Computed values

Compound & Symmetry & Case & Functional & Remark & Result \\
\hline
3R-molybdenum(IV) telluride & - & substitutional Nb on the Mo site, in the growth that favours it most & r²SCAN+rVV10 with HSE06 band edges & - & formation energy with Fermi level at valence band top (charge 0) 0.33 eV; formation energy with Fermi level at valence band top (charge -1) 0.41 eV \\
CaFe2O4-type strontium yttrate & - & Y on the Sr site, in the growth that favours it most & r²SCAN with HSE06 band edges & further charges may be stable & formation energy with Fermi level at valence band top (charge +1) -3.36 eV; formation energy with Fermi level at valence band top (charge -1) 6.90 eV \\
hexagonal LiBaAs & P-6m2 & substitutional Ge on the As site, in the growth that favours it most & r²SCAN+rVV10 with HSE06 band edges & - & formation energy with Fermi level at valence band top (charge +3) 0.90 eV; formation energy with Fermi level at valence band top (charge +2) 0.73 eV; formation energy with Fermi level at valence band top (charge +1) 0.62 eV; formation energy with Fermi level at valence band top (charge 0) 0.82 eV; formation energy with Fermi level at valence band top (charge -1) 1.47 eV \\
antiperovskite Ca3SnO & Pm-3m & Ni on Ca's site, in the growth that favours it most & r²SCAN with HSE06 band edges & further charges may be stable & formation energy with Fermi level at valence band top (charge -1) 2.10 eV; formation energy with Fermi level at valence band top (charge -2) 2.12 eV \\
monoclinic LaY₇O₁₂ & C2/c & H interstitial, in the growth that favours it most & r²SCAN with HSE06 band edges & further charges may be stable & formation energy with Fermi level at valence band top (charge +1) -1.96 eV; formation energy with Fermi level at valence band top (charge -1) 4.58 eV \\
monoclinic Sn₅(BF₄)F₉ & P2₁/c & H interstitial, in the growth that favours it most & r²SCAN+rVV10 with HSE06 band edges & - & formation energy with Fermi level at valence band top (charge +1) -1.03 eV; formation energy with Fermi level at valence band top (charge 0) 2.43 eV; formation energy with Fermi level at valence band top (charge -1) 4.44 eV \\
Zn3BeS4 & I-42m & Be vacancy, in the growth that favours it most & r²SCAN with HSE06 band edges & further charges may be stable & formation energy with Fermi level at valence band top (charge +4) 2.32 eV; formation energy with Fermi level at valence band top (charge +3) 1.69 eV; formation energy with Fermi level at valence band top (charge +2) 1.60 eV; formation energy with Fermi level at valence band top (charge 0) 2.59 eV; formation energy with Fermi level at valence band top (charge -1) 3.37 eV; formation energy with Fermi level at valence band top (charge -2) 4.75 eV \\
orthorhombic calcium metagermanate perovskite & - & substitutional Sb on the Ge site, in the growth that favours it most & r²SCAN with HSE06 band edges & - & formation energy with Fermi level at valence band top (charge +1) -2.56 eV; formation energy with Fermi level at valence band top (charge 0) 1.30 eV \\
cubic HoPdBi & F-43m & substitutional C on the Bi site, in the growth that favours it most & r²SCAN with HSE06 band edges & - & formation energy with Fermi level at valence band top (charge 0) 4.42 eV; formation energy with Fermi level at valence band top (charge -1) 4.43 eV \\
orthorhombic Ca₂VO₄Cl & Pbcm & Ca on the vanadium site, in the growth that favours it most & r²SCAN with HSE06 band edges & - & formation energy with Fermi level at valence band top (charge +3) 1.77 eV; formation energy with Fermi level at valence band top (charge +2) 2.72 eV; formation energy with Fermi level at valence band top (charge +1) 4.12 eV; formation energy with Fermi level at valence band top (charge 0) 5.78 eV; formation energy with Fermi level at valence band top (charge -1) 8.27 eV; formation energy with Fermi level at valence band top (charge -2) 10.42 eV \\
orthorhombic LaLuO₃ (lanthanum lutetium oxide) & Pnma & substitutional Zr on the Lu site, in the growth that favours it most & r²SCAN with HSE06 band edges & further charges may be stable & formation energy with Fermi level at valence band top (charge +1) -4.33 eV; formation energy with Fermi level at valence band top (charge 0) 0.78 eV; formation energy with Fermi level at valence band top (charge -1) 6.16 eV; formation energy with Fermi level at valence band top (charge -2) 11.52 eV; formation energy with Fermi level at valence band top (charge -3) 17.08 eV \\
chalcopyrite BeSnP₂ & - & H interstitial, in the growth that favours it most & r²SCAN with HSE06 band edges & - & formation energy with Fermi level at valence band top (charge +1) 0.93 eV; formation energy with Fermi level at valence band top (charge 0) 2.41 eV; formation energy with Fermi level at valence band top (charge -1) 3.24 eV \\